Calculated properties

1. Y-Mg-Fe compound Y3MgFe (C2/m): r2SCAN G-modulus 19.2 GPa, Young's modulus 49.9 GPa, Poisson ratio 0.30, density 4.22 g/cm³, bulk modulus 41.2 GPa, universal elastic anisotropy (A_U) 0.57